First-principles data

r2SCAN meta-GGA run on SnPt₆GeSi in P-6 (remark: doubtful: it includes the strain energy of another functional's geometry) finished: formation energy = -0.44 eV/atom
PBE+U run on CrSrGe₂O₇ in Cmcm finished: formation energy = -2.26 eV/atom
DFT-LDA run on GeSc₂S₂Te₂ in R3m finished: formation energy = -0.57 eV/atom
MACE-MPA-0 (machine-learned potential) run on GeSi₂C₂Sn in Imm2 finished: formation energy = 0.18 eV/atom
DFT (PBE) run on sodium bismuth ruthenium oxide NaBiRu₂O₆ in P4mm finished: formation energy = -1.06 eV/atom
DFT-LDA run on indium gallium nitride InGa₅N₆ in P3m1 finished: formation energy = -0.68 eV/atom
DFT (PBEsol) run on gallium selenide Ga₂Se₃ in P6₁22 finished: formation energy = -0.53 eV/atom [lab value: Ga2Se3 (phase not stated): formation enthalpy -405.85 kJ/mol, or -0.84127 eV/atom (298 K)]
PW91 run on Hg3S2Se in P3m1 finished: formation energy = -0.16 eV/atom
r2SCAN meta-GGA run on lead zirconium oxide PbZrO₃ in P4mm finished: formation energy = -2.71 eV/atom
PET-MAD-S 1.6 (machine-learned potential) run on TiNbAl6 in Cmmm finished: formation energy = -0.45 eV/atom
PET-MAD-S 1.6 (machine-learned potential) run on BVCGe in R3m (remark: doubtful: it includes the strain energy of another functional's geometry) finished: formation energy = 0.08 eV/atom
DFT (PBE) run on Bi2CoAlO6 in P4/mmm finished: formation energy = -1.46 eV/atom
PBE+U run on lithium manganese vanadium fluoride Li₆MnV₂F₁₈ in P1 finished: formation energy = -3.07 eV/atom
LAK run on lithium tin tungsten oxide Li₂SnWO₆ in P4/m (remark: doubtful: it includes the strain energy of another functional's geometry) finished: formation energy = -2.17 eV/atom
RPBE run on ruthenium cobalt silicide RuCoSi₄ in R-3m (remark: doubtful: it includes the strain energy of another functional's geometry) finished: formation energy = -0.28 eV/atom
PET-OMat-S (machine-learned potential) run on rubidium potassium dysprosium sulfide RbKDy₂S₄ in C2/m finished: formation energy = -1.88 eV/atom
DFT (PBEsol) run on V-Ga-Al compound V₆GaAl₅ in C2/m finished: formation energy = -0.22 eV/atom
PET-OMat-S (machine-learned potential) run on CuScSbCl in R3m (remark: doubtful: it includes the strain energy of another functional's geometry) finished: formation energy = -0.69 eV/atom
r²SCAN+D3(BJ) run on ZnGa2S4 in R-3m finished: formation energy = -0.86 eV/atom
DFT (PBEsol) run on MgCd₃Te₂Se₂ in Pm finished: formation energy = -0.57 eV/atom
DFT (PBE) run on hafnium indium nitride Hf₃InN₄ in Pm-3m finished: formation energy = -1.11 eV/atom
DFT (PBE) run on CdBeSeTe in P3m1 finished: formation energy = -0.42 eV/atom
DFT-LDA run on WMoS₂Se₂ in P-6m2 (remark: doubtful: it includes the strain energy of another functional's geometry) finished: formation energy = -0.86 eV/atom
PET-OMAD-S (machine-learned potential) run on ordered ZnS₀.₅Se₀.₅ in Cm finished: formation energy = -0.74 eV/atom
r2SCAN meta-GGA run on HfSi₃O₈ in R3m (remark: doubtful: it includes the strain energy of another functional's geometry) finished: formation energy = -3.11 eV/atom
DFT (PBEsol) run on LaYGa2O6 in P4/mmm (remark: doubtful: it includes the strain energy of another functional's geometry) finished: formation energy = -2.78 eV/atom
DFT (PBE) run on Pd-Pt compound PdPt₅ in P-6m2 finished: formation energy = 0.04 eV/atom
SevenNet-0 (machine-learned potential) run on zirconium chromium nitride Zr₃CrN₄ in Pm-3m finished: formation energy = -1.31 eV/atom
PBE+D4 run on indium arsenide InAs in Immm finished: formation energy = -0.07 eV/atom [lab value: InAs (F-43m): formation enthalpy -57.8 kJ/mol]
DFT-LDA run on Ni2GeSi in P21/m finished: formation energy = -0.42 eV/atom
DFT-LDA run on bismuth aluminum oxide BiAlO₃ in R3m (remark: doubtful: it includes the strain energy of another functional's geometry) finished: formation energy = -2.57 eV/atom
PET-MAD-S 1.6 (machine-learned potential) run on B2 ZnAu finished: formation energy = -0.22 eV/atom [lab value: formation enthalpy -46.1 kJ/mol (298 K)]